| Compound | Space group | Case | Functional | Remark | Result |
|---|---|---|---|---|---|
| reaction RhBr(CO)⁺(g) → RhBr(g) + CO⁺(g) | - | - | ωB97M-V//ωB97X-D3(BJ) | not checked against measurements | ΔE_diss(0 K) 6.91 eV |
| reaction Mo(NH2)(Cp)* → Mo(Cp)* + NH2* on Mo/N-terminated β-Mo2N(001) | - | - | harmonic transition-state theory on RPBE//rev-vdW-DF2 | - | decadic logarithm of the forward rate coefficient in s⁻¹ at 200 °C 2.8; decadic logarithm of the forward rate coefficient in s⁻¹ at 300 °C 4.6; decadic logarithm of the forward rate coefficient in s⁻¹ at 400 °C 5.9; log10 k_b (s⁻¹ per site, unit coverages) at 300 °C 5.5 |
| gaseous ReMe | - | name: methylrhenium | binary-encounter-Bethe (BEB) theory on Hartree-Fock orbitals with an ωB97M-V threshold | not checked against measurements; Hartree-Fock's electronic state may differ from DFT's | total ionization cross section at an incident electron energy of 8 eV 0.180 Å²; total ionization cross section at an incident electron energy of 10 eV 0.724 Å²; total ionization cross section at an incident electron energy of 12 eV 1.36 Å²; total ionization cross section at an incident electron energy of 15 eV 2.66 Å²; total ionization cross section at an incident electron energy of 20 eV 4.76 Å²; total ionization cross section at an incident electron energy of 30 eV 7.20 Å² |
| Si-I | - | boron–iron complex (B_{Si}–Feᵢ), charge 0, spin 3/2, about C3v symmetry, nucleus: Si with 4 Si at 2.35 to 2.36 Å, 4.62 Å from the atom with the most spin, mean of 3 alike | r2SCAN on HSE06 geometries | - | spin density integrated over the atom's Voronoi cell 0.009 electrons |
| TiSi₂ | Cmcm | silicon antisite on the titanium site (SiTi) | r2SCAN | - | point-defect relaxation volume from a 108-site supercell calculation 5.6 Å^3; Bader net charge of the silicon atom in the antisite defect 0.05 e |
| rutile TiO₂ with 1 Ti replaced by Mg and 1 oxygen vacancy in a supercell of 8 formula units | - | (101) film strained to lattice-match SnO₂, minimum-energy configuration among those sampled, P1 space group, ideal rutile coordinate system | r2SCAN+rVV10 | not checked against measurements; for one orientation of the dopants; the cell is polar, so this may be a frozen ferroelectric's response; undoped rutile TiO2 comes out much too soft; includes local shifts around the defects | ionic polarisation using formal charges 17.7 μC cm⁻² |
| methylated amorphous SiO2 (a model of SiOCH), with 2.8 Si-CH3 and 1.4 OH per nm², carrying the product of O-H* + Ru(tmm)(CO)3 → O-Ru(CO)3(tmm·H)* | - | reaction Ru(CO)3(tmm·H)* + H2 → Ru(CO)2(tmm·H)(H2)* + CO, 1.45 nm² cell, gas at 10 Pa | transition-state theory on r2SCAN+rVV10 | not checked against measurements; a lower path may exist; one patch of a glass that a learned potential made; the precursor's own reaction is doubtful; the slab may have a lower form; with estimated vibrations | log10 A (s⁻¹), reaction from the adsorbed state, 250 °C 10.4; decadic logarithm of the rate coefficient in s⁻¹ for reaction out of the adsorbed state at 250 °C -5.3 |
| W(OH)* + H* -> W* + H₂O* on tungsten(110) | - | - | harmonic transition-state theory on rev-vdW-DF2 | this method missed its lab check on barriers; the saddle is only one stage's, and another may be higher; DFT didn't follow the whole path | log10 of the site-normalized forward rate constant in s⁻¹ at unit coverages, 200 °C -7.7; log10 of the site-normalized forward rate constant in s⁻¹ at unit coverages, 300 °C -3.9; log10 of the site-normalized forward rate constant in s⁻¹ at unit coverages, 400 °C -1.2; log10 k_b (s⁻¹ per site, unit coverages) at 300 °C 9.8 |
| In-Ga-Zn oxide (amorphous, 1:1:2 metal atomic ratio) | - | Zn atom (bonded to 4 O; 3.84 Å from the defect) at interstitial H (charge +1; as a hydroxyl; nearest metals Ga at 2.4 Å, Zn at 2.5 Å, Ga at 3.2 Å, In at 3.3 Å and In at 3.6 Å) | LAK on r2SCAN geometries | such values missed their lab check; a learned potential made the glass | ⁶⁷Zn quadrupole coupling constant (C_Q) -22.8 MHz |
| amorphous InGaZnO4 | - | O atom (neighbours Zn at 1.92 Å (which has 5 O), Zn at 2.00 Å (4 O), In at 2.09 Å (6 O), In at 2.51 Å (6 O); 2.52 Å from the defect) at interstitial H (charge 0; as H on metal; nearest metals Zn at 1.7 Å, In at 2.1 Å, In at 2.7 Å, In at 3.1 Å and Ga at 3.3 Å) | HSE06 on r2SCAN geometries | a learned potential made the glass; the structure isn't a minimum in HSE06; this form is never the stable one in HSE06 | s-channel spin population in the atom's projector augmented-wave sphere 0.005 electrons; p component of the local spin magnetization in the PAW sphere 0.094 electrons |
| YAu2Si2 | I4/mmm | - | r2SCAN + Boltzmann transport | this method missed its lab check | ρ_a(673 K), phonon-limited 42.9 uOhm cm; phonon-limited electrical resistivity along c at 673 K 40.7 uOhm cm; average electrical resistivity over crystal directions at 673 K, phonon scattering only 42.1 uOhm cm |
| AlHCl₂ adsorbed on the Cu(111) surface | - | - | rev-vdW-DF2 | this method missed its lab check | adsorption energy E_ads (negative = bound) -1.43 eV; ΔE_f (vs. Al(s), HCl(g), H₂(g)) -3.10 eV |
| SiOₓ glass (x = 1.5, simulated as Si₄₄O₆₆) | - | reaction Si-Si + HF → Si-F + H-Si of one molecule with one Si-Si bond, at one 2.33 Å bond picked for a low transition state, with the attacked Si bonded to 2 O and 2 Si, and the leaving Si to 2 O and 2 Si at angles of 101°, 111° and 122° to the bond, at the transition state | r2SCAN+rVV10 | the glass is a bond-switching model; the highest of 2 saddles | Bader atomic charge Q of the attacked silicon centre 1.91 e; Bader charge q(Si) of the leaving atom 1.99 e; Bader charge of the fluorine from the molecule -0.76 e; Bader charge on the transferred H atom -0.48 e |
| zinc-blende SiGe | F-43m | interstitial Mn, an ordered alloy, in its lowest form at each charge | r2SCAN | the spin is unsure; not checked against measurements | trap level E_t − E_v (+/0) 0.50 eV; pressure coefficient of ε(+1/0) − E_V -23 meV/GPa; d(E_C − E_T)/dp, +1/0 level 5 meV/GPa |
| clean amorphous Al₂O₃ surface | - | reaction SiMe3(NMe2) → SiMe3* + NMe2* (dissociative adsorption), simulation cell of area 1.11 nm² | r2SCAN+rVV10 | one patch of a glass that a learned potential made; so low a frequency is only rough | lower bound on the magnitude of the TS imaginary frequency 46 1/cm |
| hydroxylated monoclinic ZrO2(-111), with 4.5 bridging OH per nm² | - | surface Zr atom (bonded to 7 O; 2.0 Å below the surface's top heavy atom; one of 6 alike) | HSE06 ΔSCF on r2SCAN+rVV10 geometries | its lab check passed, but had no case like this; its calibration, in a metal, may not carry over; less sure for a transition metal in a compound | Zr 3d5/2 photoelectron peak position on a vacuum-referenced binding-energy scale calibrated with one experimental line 186.27 eV |